At the level of a mean-field microkinetic model on RPBE//rev-vdW-DF2 (worse than guessing on published processes), thermal ALD of Co on Co(0001) from Co2(CO)8, then O2, then NH3 (doses: 10 Pa for 2 s then 100 Pa for 10 s then 100 Pa for 10 s, with 5 s purges) (remark: this model missed its lab check; the model has no sink for the precursor's carbon, so any that stays limits growth; unlimited, CVD-like growth from an endless supply of gas) shows a net Co deposition per ALD cycle at 100 °C of 2300 atoms/nm², a net Co deposition per ALD cycle at 200 °C of 110000 atoms/nm², a net Co deposition per ALD cycle at 300 °C of 170000 atoms/nm² and a net Co deposition per ALD cycle at 400 °C of 140000 atoms/nm².